At the r2SCAN+U level, Sr2YFe3O8 [P4/mmm] (at 300 K) shows a κ<sub>L</sub>,a of 5.1 W/(m K), a b-axis lattice thermal conductivity of 5.1 W/(m K) and a lattice thermal conductivity along the c axis of 3.2 W/(m K).